formula  symmetry  system  theory  result  experiment
CdI2-type SnSe2  -  -  PBE  calculated min. direct gap 0.805 eV  smallest direct gap = 1.97 eV (CdI2 type, single crystal, 77 K, allowed direct transitions, optical absorption edge)
Ge5SiN8  I-4  point defect Al_{Ge} (site 1 of 2), 1 in 10  PBEsol  ΔE_sub -1.26 eV  -
(010)-oriented NbW2SiGe5 surface  Cm  4.7 Å film  PBE  WF 4.45 eV  -
SiGe  P-3m1  neutral point defect Ge_{Si} (next to 4 Si), under -1.2% of biaxial strain in the (0001) plane, 32-atom cell, Si-rich  PW91  ΔEf -0.03 eV  -